Computed values

With r2SCAN+rVV10, we obtain for MnI₂ (manganese diiodide) (space group P3̄m1) a magnetic moment of 0.00 μB/atom.
With r2SCAN meta-GGA, we obtain for Cu24Al7Te (space group Pm-3m) a magnetic moment of 0.00 μB/atom.